DFT (r2SCAN) gives the potassium rhodium oxide KRh3O6 [P63/m] an elastic shear modulus of 22 GPa and a Young modulus of 59 GPa.
DFT (r2SCAN) predicts that the lutetium protactinium oxide LuPaO4 [P4/mmm] has an elastic shear modulus of 95 GPa and a Young modulus of 249 GPa.
r2SCAN+rVV10 gives CaCdIn4Se4S4 [F-43m] an elastic shear modulus of 13 GPa and a Young modulus of 38 GPa.
r2SCAN+U gives the calcium manganese oxide CaMnO2 [R-3m] an elastic shear modulus of 67 GPa and a Young modulus of 172 GPa.